First-principles data

At the PBEsol level, wurtzite AlN with Mg on 8.33% of the cation sites and Si on 8.33% of the cation sites ((0001) film at +1% biaxial strain, one quasi-random Al40Mg4Si4N48 cell, uniform polarization reversal through the layered hexagonal structure) (remark: not checked against measurements) shows a switching barrier of 310.1 meV per formula unit, an energy of the reversed state relative to the start, with the dopants left in place of 2.0 meV per formula unit and a spontaneous polarization (half the charge switched along c) of 129.1 μC/cm². At the r2SCAN level, wurtzite Zn$_{0.67}$Mg$_{0.33}$O:Si with 4.17% cation-site substitution and 4.17% of cation sites vacant for charge compensation (fully relaxed, one Zn$_{28}$Mg$_{16}$Si$_2$O$_{48}$ SQS, lowest unconstrained polarization switching pathway found for 48 f.u.) (remark: not checked against measurements) shows a switching barrier of 19.4 meV per formula unit. According to r²SCAN+rVV10, Cd-substituted wurtzite ZnS (33.3% cation-site substitution) (fully relaxed, one Zn$_{32}$Cd$_{16}$S$_{48}$ SQS, lowest unconstrained polarization switching pathway found for 48 f.u.) (remark: not checked against measurements) has a switching barrier of 81.1 meV per formula unit. According to PBEsol, lanthanum- and gadolinium-doped Pca2_1 Hf$_{0.5}$Zr$_{0.5}$O$_2$ with the two dopants on 3.12% and 3.12% of the cation sites respectively and 1.56% of the O sites vacant for charge compensation (zero stress, one Hf$_{15}$Zr$_{15}$LaGdO$_{63}$ SQS supercell, coherent switching path through the t-phase) (remark: not checked against measurements) has a switching barrier of 51.1 meV per formula unit, an energy of the reversed state relative to the start, with the dopants left in place of 27.4 meV per formula unit and a spontaneous polarization (half the charge switched along c) of 48.4 μC/cm². According to r²SCAN+rVV10, ZrO$_2$:(Y,Mo) in the polar Pca2₁ phase, on 6.25% and 3.12% of cation sites respectively (fully relaxed, one Zr$_{29}$Y$_2$MoO$_{64}$ SQS, lowest unconstrained polarization switching pathway found for 32 f.u.) (remark: not checked against measurements) has a switching barrier of 21.2 meV per formula unit. At the PBEsol level, polar orthorhombic (Pca21) ZrO$_2$ with Zn on 3.12% of the cation sites and compensating vacancies on 1.56% of the O sites ((111) film, +2% biaxial strain, one Zr$_{31}$ZnO$_{63}$ SQS, lowest-barrier unconstrained switching path found, 32 f.u.) (remark: not checked against measurements) shows a switching barrier of 9.3 meV per formula unit. According to PBEsol, polar orthorhombic (Pca21) Hf$_{0.25}$Zr$_{0.75}$O$_2$ with Y on 6.25% of the cation sites and compensating vacancies on 1.56% of the O sites (cell relaxed to zero stress, single Zr$_{23}$Hf$_7$Y$_2$O$_{63}$ SQS, all units switched together through Pbcm, oxygen penetrating the cation planes) (remark: not checked against measurements) has a switching barrier of 141.5 meV per formula unit, an energy of the reversed state relative to the start, with the dopants left in place of 2.6 meV per formula unit and a spontaneous polarization (half the charge switched along c) of 66.2 μC/cm². At the r²SCAN+rVV10 level, wurtzite ZnO:Al with 4.17% cation-site substitution and 2.08% of cation sites vacant for charge compensation (stress-free, single Zn$_{45}$Al$_2$O$_{48}$ special quasirandom structure, collective polarization reversal through the hexagonal-BN-like intermediate) (remark: not checked against measurements) shows a switching barrier of 94.5 meV per formula unit and an energy of the reversed state relative to the start, with the dopants left in place of 0.4 meV per formula unit. At the r2SCAN level, polar orthorhombic (Pca21) Hf0.5Zr0.5O2 with Sc on 3.12% of the cation sites and F on 1.56% of the anion sites (stress-free, one quasi-random Zr16Hf15ScO63F cell, lowest unconstrained path found for polarization reversal in 32 formula units) (remark: not checked against measurements) shows a switching barrier of 59.5 meV per formula unit. At the LDA level, wurtzite Al$_{0.75}$Sc$_{0.25}$N in which Si replaces 4.17% of the cations and C replaces 4.17% of the anions (stress-free, single Al$_{34}$Sc$_{12}$Si$_2$C$_2$N$_{46}$ special quasirandom structure, collective polarization reversal through the hexagonal-BN-like intermediate) (remark: not checked against measurements) shows a switching barrier of 108.6 meV per formula unit, an energy of the reversed state relative to the start, with the dopants left in place of 39.5 meV per formula unit and a spontaneous polarization (half the charge switched along c) of 117.9 μC/cm². At the r²SCAN+rVV10 level, polar orthorhombic (Pca21) Hf$_{0.5}$Zr$_{0.5}$O$_2$ with Ga on 12.5% of the cation sites and compensating vacancies on 3.12% of the O sites ((001) film, +2% biaxial strain, one Hf$_{14}$Zr$_{14}$Ga$_4$O$_{62}$ SQS, lowest-barrier unconstrained switching path found, 32 f.u.) (remark: not checked against measurements; the polar phase is strongly distorted) shows a switching barrier of 67.5 meV per formula unit. According to r²SCAN+rVV10, Ti-doped polar orthorhombic Hf$_{0.75}$Zr$_{0.25}$O$_2$ (Pca2₁) with Ti on 6.25% of cation sites (cell relaxed to zero stress, single Hf$_{23}$Zr$_7$Ti$_2$O$_{64}$ SQS, all units switched together through Pbcm, oxygen penetrating the cation planes) (remark: not checked against measurements) has a switching barrier of 144.2 meV per formula unit, an energy of the reversed state relative to the start, with the dopants left in place of -0.3 meV per formula unit and a spontaneous polarization (half the charge switched along c) of 68.4 μC/cm². According to r2SCAN, wurtzite AlN:Si with 6.25% cation-site substitution and 2.08% of cation sites vacant for charge compensation (+3% biaxially strained (0001) film, disorder represented by a single Al$_{44}$Si$_3$N$_{48}$ SQS, concerted polarization flip through the flat-layered hexagonal structure) (remark: not checked against measurements) has a switching barrier of 215.3 meV per formula unit, an energy of the reversed state relative to the start, with the dopants left in place of -0.3 meV per formula unit and a spontaneous polarization (half the charge switched along c) of 122.8 μC/cm². According to HSE06 on r²SCAN+rVV10 geometries, polar orthorhombic (Pca21) HfO2 with Al on 3.12% of the cation sites and V on 3.12% of the cation sites (stress-free, one quasi-random Hf30AlVO64 cell, uniform polarization reversal through the tetragonal structure) (remark: not checked against measurements; the tetragonal structure is distorted) has a switching barrier of 41.3 meV per formula unit. According to r2SCAN, polar orthorhombic (Pca21) HfO$_2$ with Y on 12.5% of the cation sites and compensating vacancies on 3.12% of the O sites ((111)-oriented film at 0% epitaxial strain, biaxial, one Hf$_{28}$Y$_4$O$_{62}$ special quasirandom structure, uniform switching through the Pbcm phase, oxygen ions passing through the cation planes) (remark: not checked against measurements) has a switching barrier of 192.7 meV per formula unit, an energy of the reversed state relative to the start, with the dopants left in place of 22.4 meV per formula unit and a spontaneous polarization (half the charge switched along c) of 70.5 μC/cm². According to HSE06 on r²SCAN+rVV10 geometries, wurtzite-structure AlN containing 25 at.% strontium and 25 at.% hafnium relative to total cations (stress-free, single Al$_{24}$Sr$_{12}$Hf$_{12}$N$_{48}$ special quasirandom structure, collective polarization reversal through the hexagonal-BN-like intermediate) (remark: not checked against measurements) has a switching barrier of 178.6 meV per formula unit.